{"formula": "ScGe2BiSe5", "sg": "R3m, No. 160", "xc": "r2SCAN+rVV10", "remark": "doubtful: the result may have an error that comes from the set-up or the analysis", "average first-shell bond length around the Se site [Å]": 2.768}
{"formula": "LuNbSe4", "sg": "C2/c, No. 15", "xc": "r2SCAN", "average first-shell bond length around the Se site [Å]": 2.537}
{"formula": "C7H4Br2Se", "sg": "P2_1/m, No. 11", "xc": "r2SCAN+D3(BJ)", "average first-shell bond length around the Se site [Å]": 1.827}
{"formula": "C12H8AgN5Se3", "sg": "C2, No. 5", "xc": "r2SCAN+D3(BJ)", "average first-shell bond length around the Se site [Å]": 1.866}